DFT results

Task: estimate the r²SCAN0 result for AlF$_6$Y [Fm$\bar{3}$m, No. 225].
Answer: net magnetic moment μ 0.0 Bohr magnetons per atom

Q: What does r²SCAN+rVV10 give for Ga$_2$Rb$_2$S$_3$Se [Cm, No. 8]?
A: The net magnetic moment μ is 0.0 Bohr magnetons per atom.

Q: What does HSE06 give for BeF$_6$KLu [P2$_1$/m, No. 11]?
A: The net magnetic moment μ is 0.0 Bohr magnetons per atom.

Task: estimate the r2SCAN result for GeI$_3$Tl [R3m, No. 160].
Answer: net magnetic moment μ 0.0 Bohr magnetons per atom

Task: estimate the r2SCAN result for TiTe (titanium(II) telluride) [P4/nmm, No. 129] (remark: the magnetic order is undecided).
Answer: net magnetic moment μ 1.0 Bohr magnetons per atom

Q: What does r²SCAN+rVV10 give for HgK$_2$Se$_2$ [Ibam, No. 72]?
A: The net magnetic moment μ is 0.0 Bohr magnetons per atom.

Q: What does HSE06 give for BiKO$_8$S$_2$ [R32, No. 155]?
A: The net magnetic moment μ is 0.0 Bohr magnetons per atom.

Q: What does PBEsol give for CsRb2OCl [I4/mcm]?
A: The net magnetic moment μ is 0.0 Bohr magnetons per atom.